Within PBEsol+SOC, a neutral vacancy on the Al sublattice (V$_{\mathrm{Al}}$) (site 1 of 2) in rhombohedral Al$_2$GaBAs$_4$ in R3m, No. 160 (32-atom simulation cell) is found to have a highest spin magnetic moment among all atomic sites of 0.268 μB and a largest orbital moment magnitude on any atom of 0.003 μB.
the tetragonal BiZnBaSb(100) surface in I4/mmm, No. 139 (6.8 Å slab) was studied in HSE06 hybrid DFT, where its electron work function equals 3.74 eV.
the orthorhombic Cu$_2$NiSc$_3$(010) surface in Cmmm, No. 65 (13.4 Å slab) was studied in mBEEF (remark: doubtful: it includes the strain energy of another functional's geometry), where its surface formation energy equals 1.32 J m⁻².
Within MACE-MPA-0 (machine-learned potential), a neutral N vacancy in U2N2Te in P-3m1 (30-atom cell, from the pure elements) is found to have an E$_{form}$ of 3.69 eV.
The (11-20) surface of NaNdSe2 in R-3m (8.4 Å film) was studied in DFT (PBEsol), where its surface formation energy equals 0.70 J m⁻².
Within MACE-MPA-0 (machine-learned potential), tetragonal Sc$_8$Si in I4/mmm, No. 139 is found to have a formation enthalpy of -0.11 eV atom⁻¹.
Within PET-OMat-S (machine-learned potential), TiMo4 in R-3m is found to have a mean atomic volume of 15.7 Å³ per atom.
Within HSE06+D3, monoclinic CaSr$_2$I$_6$ in C2/m, No. 12 is found to have a theoretical E$_{gap}$ of 4.74 eV.
the monoclinic Pd$_2$Pt$_3$Fe$_4$(001) surface in C2/m, No. 12 (15.3 Å slab) was studied in r²SCAN+rVV10, where its N(E) within ~0.2 eV of E$_F$ equals 0.673 states/eV per atom, its spin polarisation of the electronic states near the Fermi level equals -59.76 % and its highest spin magnetic moment among all atomic sites equals 3.476 μB.
O substituting for N (6-fold site) in Y4TaN5 in I4 (1 in 20) was studied in MACE-MPA-0 (machine-learned potential), where its energy of substitution equals -2.33 eV.
An As-for-O substitution (As$_{\mathrm{O}}$) (site 1 of 3) in monoclinic LaB$_3$O$_6$ in C2/c, No. 15 (on 1 of 36 sublattice sites) was studied in HSE06 hybrid DFT, where its theoretical largest energy gap near the Fermi level equals 2.504 eV, its theoretical HOMO-LUMO energy gap ΔE$_{HL}$ equals 2.504 eV, its total magnetic moment per cell equals 1 μB and its highest spin magnetic moment among all atomic sites equals 0.279 μB.
tetragonal AlCu$_2$Zr$_5$ in I4/mmm, No. 139 was studied in r2SCAN meta-GGA, where its mean atomic volume equals 19.0 Å³ per atom.
The (11-20) surface of Ir2InO6 in P-31m (7.7 Å film) was studied in r2SCAN meta-GGA (remark: doubtful: the cells may differ in a second way, such as a distortion that only some of them made, so their differences needn't come from the stated change), where its magnetic moment equals 0.19 Bohr magnetons per atom.
The (010) surface of SnTiO3 in P21/m (5.6 Å film) was studied in r²SCAN+rVV10, where its IP equals 5.48 eV.
monoclinic TaSn$_2$VTe$_7$Se in Pm, No. 6 was studied in r²SCAN+D3(BJ), where its theoretical E$_{gap}$ equals 0.00 eV.
the tetragonal Ga$_2$PBi(110) surface in I$\bar{4}$2d, No. 122 (8.3 Å slab) was studied in SCAN, where its IP equals 4.77 eV.